We ran DFT-PBEsol on B2Ir3U [P6/mmm] and found that its electronic DOS in a window of about ±0.2 eV centered on the Fermi energy is 1.153 states/eV per atom, its spin polarization near EF is 74.86 % and its maximum site-projected spin moment is 1.821 Bohr magnetons.